First-principles data

Calculations on Ta4MnP in P4/mcc with MACE-MPA-0 (machine-learned potential) yield a bulk modulus of 279 GPa.

Calculations on HfVSe2S2 in No. 156 (superlattice with 4/4 periodicity) with rMS-RPBEl (remark: doubtful: it includes the strain energy of another functional's geometry) yield a ΔH_f of -0.98 eV/atom.

With HSE06+D3(BJ), we obtain for an ultrathin sheet of InSb2Se (bilayer, 0° twist, Sb atop Sb) a DOS within ~0.2 eV of E_F of 0.324 states/eV per atom.

Calculations on NbMoSe4 in No. 156 (superlattice with 3/3 periodicity) with r2SCAN+D3(BJ) yield a mean atomic volume of 21.1 Å3/atom.

Calculations on LiCo2Si in No. 225 with HSE12s yield a mean atomic volume of 9.6 Å3/atom.

Calculations on Gd2BiO2 in No. 139 with DFT-r2SCAN yield a ΔH_f of -2.86 eV/atom.

Calculations on epsilon-TaN in No. 189 with SCAN+rVV10 yield a DOS within ~0.4 eV of E_F of 0.106 states/eV per atom.

Calculations on NbCo2 in No. 227 with DFT-PBEsol yield a ΔH_f of -0.20 eV/atom. When it is measured, the formation enthalpy is -13.7 kcal/mol (298 K).

With DFT-r2SCAN, we obtain for TaMoCr2C2 in No. 6 a mean atomic volume of 11.4 Å3/atom.

Calculations on SrNiPdGaSi in No. 28 (superlattice with 2/2 periodicity) with AM05 (remark: doubtful: it includes the strain energy of another functional's geometry) yield a ΔH_f of -0.64 eV/atom.

With DFT-r2SCAN, we obtain for In4HgSeTeS in P2/m (3 + 3 superlattice) a ΔH_f of -0.37 eV/atom.

With DFT-PBEsol, we obtain for Y2C3N6 in No. 12 (remark: doubtful) a direction-averaged hole mass m_h (harmonic mean) of 1.456 m0.

With PET-OMat-S (machine-learned potential), we obtain for Rh2PtTi2Al2 in P21/m (2 + 2 superlattice) a mean atomic volume of 15.8 Å3/atom.

Calculations on Ti6SnGeN2 in No. 12 (superlattice with 2/2 periodicity) with DFT-PBEsol yield a ΔH_f of -1.19 eV/atom.

Calculations on HfTiI5Br in No. 38 (superlattice with 2/2 periodicity) with rev-vdW-DF2 (remark: doubtful: the k-mesh, or the interpolation on it, may be too coarse) yield a spin polarisation of the electronic states near the Fermi level of 46.25 % and a largest atomic spin magnetic moment of 0.441 μ_B.

Calculations on TiGaRuIr in F-43m (1 + 1 superlattice) with RPA@r2SCAN yield a ΔH_f of -0.85 eV/atom.

Calculations on ZrIn3 in No. 139 with TM yield a DOS within ~0.4 eV of E_F of 0.309 states/eV per atom.

With HSE12, we obtain for an ultrathin sheet of MgSnSi2O6 (parallel bilayer, Sn-on-Mg stacking) a calculated direct band gap of 2.840 eV.

Calculations on Ga4Se4TeS in Imm2 (1 + 1 superlattice) with BEEF-vdW (remark: doubtful) yield an effective mass of electrons of 0.20 m0.

With LAK, we obtain for Sr2Mg4CuAu in No. 38 (superlattice with 1/1 periodicity) (remark: doubtful: it includes the strain energy of another functional's geometry) a ΔH_f of -0.28 eV/atom.

With MACE-MPA-0 (machine-learned potential), we obtain for La2FeIrPd2Sb4 in No. 99 (superlattice with 1/1 periodicity) a mean atomic volume of 22.0 Å3/atom.

With SevenNet-l3i5 (machine-learned potential), we obtain for AuCO3 in No. 167 a mean atomic volume of 12.7 Å3/atom.

Calculations on BaSrGaNbO6 in No. 216 (superlattice with 1/1 periodicity) with DFT-HSE06 (remark: doubtful) yield an effective mass of electrons of 1.25 m0.

Calculations on Mn2Al4GaGe in No. 164 (superlattice with 2/2 periodicity) with PET-OMat-S (machine-learned potential) yield a G_VRH of 34.58 GPa, a modulus of elasticity (Hill average) of 93.94 GPa and a Poisson's ratio (Voigt–Reuss–Hill average) of 0.358.